First-principles data

Sn_Ga in GaAl3P4 [#215] (ordered structure, atoms exchanged with the bulk elements) was studied in r2SCAN with HSE06 band edges (remark: not checked against measurements), where its formation energy with Fermi level in mid gap equals 1.01 eV and its most stable charge with Fermi level in mid gap equals 1 e.
Within r2SCAN+rVV10, a gain peak (mostly the N-H stretch of NH bonded to three Ru) in the infrared difference spectrum (after less before, reacting groups only, field normal to the surface, 20 cm-1 line width) of the step NH2* → NH* + H* (earlier: NH2 is adsorbed alone) on clean Ru(0001) surface (1.0 nm² surface cell) (remark: such values missed their lab check in r2SCAN+rVV10; the product may have lower forms) is found to have a harmonic wavenumber of 3441 cm-1.
A Ga atom (bonded to 6 O at 1.94 to 2.15 Å) in a-InGaO (In:Ga = 1:5) (quenched sample no. 7, free of defects) was studied in LAK on r2SCAN geometries (remark: such values missed their lab check; a learned potential made the glass), where its quadrupole coupling C_Q of ⁷¹Ga equals 10.6 MHz.
Within r2SCAN on HSE06 geometries, the W_Hf-Mg_Hf associate in HfZrO4 (hafnium zirconate) [#7] (polar orthorhombic phase, Hf and Zr in alternate (001) planes, charge +1, spin 1/2, about C1 symmetry, nucleus: Zr with 7 O at 2.02 to 2.28 Å, 2.28 Å from the atom with the most spin) (remark: the isotropic part lacks core polarization; in a test radical the isotropic part was over 25% off the all-electron value) is found to have an axial ⁹¹Zr hyperfine coupling b (A∥ = a + 2b) of -0.30 MHz.